Calculated properties

TlAu3S2 (Ima2), (110) surface by DFT-r2SCAN => surface energy 0.52 J/m2
VCa4O5 (I4/m, #87) by r2SCAN+U => net moment 0.00 μB/atom
Ga3ZnON3 (R3m, #160) by DFT-HSE06 => calculated least direct gap 2.47 eV, calculated band gap with spin-orbit coupling 2.46 eV
InSe2 (C2/m, #12) by r2SCAN+rVV10 => density 5.78 g/cm³, energy above competing phases 49 meV/atom, cohesive energy 3.20 eV/atom